Calculated properties

Calculations on Pb substituting for Ga (site 3 of 6) in Ga6AlP3As4 in Cm (1 in 18) with HSE yield a computed max. energy gap near E_F of 1.132 eV and a computed E_LUMO − E_HOMO of 0.000 eV.

With GGA-PBEsol, we obtain for V2CrPd in Ama2 a net magnetic moment μ of 0.15 μ_B/atom.

With LDA, we obtain for Co7V3 (1 0 0) in C2/m (12.4 Å slab) (remark: doubtful: it includes the strain energy of another functional's geometry) a surface formation energy of 3.60 J m-2.

With r²SCAN, we obtain for FeMnYSi2 (1 0 0) in I-4m2 (3.8 Å slab) a net magnetic moment μ of 1.09 μ_B/atom.

With PET-OMAD-S (machine-learned potential), we obtain for MgZnSnHgTe4 in C2 a formation energy referenced to the I-42m phases of MgZnHg2Te4 and MgZnSn2Te4 of 7.960 meV/atom.

With v2-sregTM, we obtain for Heusler GaRu2V (1 1 0) (8.4 Å slab) an electronic density of states near the Fermi level (within about 0.2 eV) of 0.647 states/eV per atom.

With r²SCAN, we obtain for AlAgPdHf (1 1 0) in F-43m (11.4 Å slab) a mean nearest-neighbor separation of 2.644 Å, a slab thickness d between the centres of the outermost atoms of 10.43 Å and a shortest interatomic distance of 2.532 Å.

Calculations on a neutral Ba vacancy (site 2 of 2) in Ba2NiGe in R3m (28-atom cell, from the pure elements) with r²SCAN yield an E_form of 2.20 eV.

Calculations on molybdenum at the niobium position (MoNb) in Zn2Pd3Nb in P4/mmm (1 out of 4) with r²SCAN yield a ΔE_sub of 0.78 eV.

Calculations on arsenic at the sulfur position (AsS) (site 2 of 5) in W2NbS5Te in Cm (doped with 20% arsenic) with r2SCAN+D3(BJ) yield an electronic density of states near the Fermi level (within about 0.4 eV) of 0.483 states/eV per atom.

With LDA, we obtain for CaAs2 (0 0 1) in Pnma (5.2 Å slab) (remark: doubtful: it includes the strain energy of another functional's geometry) a surface formation energy of 0.83 J m-2.

With BEEF-vdW, we obtain for Ni4Sc5Mg (1 0 1) in P4/mmm (12.4 Å slab) a computed band gap of 0.00 eV.

Calculations on the (100) surface of Fe8Al2Si in C2/m (10.0 Å film) with HSE yield a net magnetic moment μ of 1.99 μ_B/atom.

With rev-vdW-DF2, we obtain for TiBrCl in Cm (remark: doubtful: it relaxed to a cell whose proportions differ from the given one's by over 8%) an electron effective mass of 1.11 m0.

With r2SCAN+rVV10+SOC, we obtain for cadmium at the tungsten position (CdW) in WB in C2/c (1 out of 14) (remark: doubtful: it includes the strain energy of another functional's geometry) a ΔE_sub of 3.59 eV.

With SCAN+rVV10, we obtain for a sheet of MnSeTe in P3m1 (3 layers) an electronic density of states near the Fermi level (within about 0.2 eV) of 0.377 states/eV per atom, a spin polarization P close to the Fermi level of 75.49 % and a largest on-site spin moment of 3.657 Bohr magnetons.

Calculations on an ultrathin sheet of WZrPdSe6 in Cm (1L) with r2SCAN+D3(BJ) yield a computed band gap of 0.00 eV.

Calculations on GaAlBaSe4 in Ama2 with GGA-PBEsol yield a v_t (polycrystal) of 1.904 km/s and a Debye temperature from elastic constants of 207.2 K.

With r²SCAN, we obtain for RuNiCo6Rh4 in P-1 an electronic density of states near the Fermi level (within about 0.4 eV) of 1.016 states/eV per atom, a spin polarization P close to the Fermi level of -42.08 % and a largest on-site spin moment of 2.106 Bohr magnetons.

With GGA-PBEsol, we obtain for ZrY2As3 (1 1 0) in I4/mmm (8.4 Å slab) an electronic density of states near the Fermi level (within about 0.2 eV) of 0.285 states/eV per atom.

Calculations on Al2MgO4 in I4_1/amd with HSE yield a cell parameter a of 5.713 Å and a lattice constant c of 8.077 Å.

With HSE, we obtain for neutral platinum on the ruthenium site (PtRu) in Al4PtCoRu2 in Cmmm (32-atom simulation cell) an electronic density of states near the Fermi level (within about 0.4 eV) of 0.192 states/eV per atom, a spin polarization P close to the Fermi level of 5.49 %, a total spin magnetic moment of the cell of 3.393 Bohr magnetons and a largest on-site spin moment of 1.459 Bohr magnetons.

With vdW-DF3-opt1, we obtain for HgCd3S3Se in Amm2 a computed max. energy gap near E_F of 0.206 eV and a computed E_LUMO − E_HOMO of 0.206 eV.

With BEEF-vdW, we obtain for Ti2FeSi2 (1 0 0) in P4/mbm (6.0 Å slab) (remark: doubtful: it includes the strain energy of another functional's geometry) a surface formation energy of 2.40 J m-2.

With HSE, we obtain for Al2Ga4AsSb5 in C2 a cell parameter a of 13.57 Å, a lattice constant b of 6.067 Å, a lattice constant c of 8.585 Å, a theoretical density of 5.038 g cm⁻³, a mean nearest-neighbor separation of 2.578 Å and a β (conventional cell) of 108.5 °.

With OFR2, we obtain for Sn2CaS5 (1 1 0) in P-1 (7.7 Å slab) an ionization energy of 6.19 eV.

Calculations on a neutral In vacancy (site 2 of 2) in CaIn6Ga in P4/mmm (32-atom cell, from the pure elements) with r²SCAN yield an E_form of 0.59 eV.

Calculations on a neutral phosphorus vacancy defect (VP) in Ga2In2PSb3 in P3m1 (32-atom cell, chemical potentials of the pure elements) with r²SCAN yield an E_form of 2.57 eV.

With GGA-PBEsol, we obtain for a (110) film of YScCu (about 12 Å thick (on the ordered crystal's own axes)) an electronic density of states near the Fermi level (within about 0.2 eV) of 1.432 states/eV per atom.

With r2SCAN+D3(BJ)-ATM, we obtain for a neutral interstitial helium atom (He_i) in GaAuZr6 in Pm-3 (32-atom simulation cell) an electronic density of states near the Fermi level (within about 0.4 eV) of 0.790 states/eV per atom.

With HSE, we obtain for AgRh2Zr2 (1 0 0) in P4/mbm (7.5 Å slab) a work function of 3.64 eV.

Calculations on platinum at the palladium position (PtPd) (site 2 of 5) in Bi3AuPd12 in P4/mmm (1 out of 24) with r²SCAN yield a cell parameter a of 4.065 Å, a lattice constant c of 16.28 Å, an avg. dopant–NN distance (12 neighbors) of 2.880 Å and a lattice volume change on a per-atom basis of 0.104 %.